formula & space group & system & theory & density of states N(E) averaged over approximately E_F ± 0.2 eV [states/eV per atom] \\
\hline
Rh8In(110) surface & No. 139 & 11.5 Å thick & r2SCAN+rVV10 & 1.538 \\